Calculated properties

When a normal Si-Si bond with an extra F atom near the interface of SiO2 on the (001) face of Si0.75Ge0.25 strained to Si (1.6 Å into the Si0.75Ge0.25 from interface 1) is calculated with HSE06 (remark: one site in one model; its depth differs with its charge; this method missed its lab check), the defect transition level (+1/-1) above E_V of Si0.75Ge0.25 is 0.59 eV.